Sr₂NF (space group I4₁/amd); r2SCAN; density ρ: 4.57 g cm⁻³; E_compound − E_competing phases: 17 meV per atom; energy of cohesion: 4.37 eV/atom
TiCuAl₂ (space group P4/mmm); r2SCAN; RMS Fermi velocity v_F,rms: 5.24 10⁵ m/s